| Compound | Symmetry | Case | Theory | Calculated band gap [eV] |
|---|---|---|---|---|
| VAgRb$_2$S$_4$ | No. 70 | on the r2SCAN+rVV10 structure | PBEsol-1/2 | 1.88 |
| strontiofluorite (SrF$_2$) | - | - | PBE0 | 9.74 |